DFT results

InGaZnO4 in the amorphous state, O atom (bonded to 1 Ga and 2 Zn; 3.96 Å from the defect) at an O vacancy holding one H (charge -1; as H on metal; the missing O was bonded to 1 In, 1 Ga and 2 Zn; nearest metals Ga at 2.0 Å, In at 2.1 Å, Zn at 2.3 Å, Zn at 2.4 Å and In at 3.6 Å) by r²SCAN (remark: not checked against measurements; a learned potential made the glass; it may ionize in a larger cell; metals trap two of the electrons, and in HSE06 such forms are almost never as stable as charge +1; without the cell's charged background, about 0.2 eV higher per unit of positive charge; with the core hole its sign may differ) -> initial-state O 1s binding energy relative to the average for oxygen in the defect-free film -0.24 eV, initial-state O 1s core-level binding energy shift relative to the same atom in the defect-free structure -0.03 eV